Calculated properties

Formula  Functional  Remark  Activation barrier from the separately adsorbed reactants [eV]
reaction CH3CH* + O* → CH3C* + OH* on the Mo(111) surface  r2SCAN+rVV10//rev-vdW-DF2  the same calculation in rev-vdW-DF2 missed its lab check  0.74
reaction RuH2(PF3)4* + H* → RuH(PF3)4* + H2* on the Ru(0001) surface  optB88-vdW//rev-vdW-DF2  the same calculation in rev-vdW-DF2 missed its lab check; an adsorbed state has a lower form, perhaps behind a barrier; only an estimate, as no saddle converged; the top lies below the separated reactants or products  -0.33